First-principles data

## cubic platinum (Pt) in No. 225, Pt vacancy at the 60° 1/2⟨110⟩ dislocation, slip vector 1/2⟨110⟩ on (111), line sense along ⟨110⟩, one defect per 8.3 Å of dislocation length
PBEsol results
separation between the most favourable binding site and the centre of the dislocation core: 4.3 Å
excess Voronoi volume of its most stable site in the clean dislocation core: -1.1 %

## cubic iridium (Ir) in No. 225, Si_Ir at the 60° 1/2⟨110⟩ dislocation, slip vector 1/2⟨110⟩ on (111), line sense along ⟨110⟩, one defect per 8.1 Å of dislocation length
PBEsol results
separation between the most favourable binding site and the centre of the dislocation core: 3.6 Å

## cubic tungsten (W) in No. 229, substitutional Zn on the W site at the 1/2⟨111⟩ edge dislocation, slip vector 1/2⟨111⟩ on (110), line sense along ⟨112⟩, one defect per 7.7 Å of dislocation length
PBEsol results
separation between the most favourable binding site and the centre of the dislocation core: 0.7 Å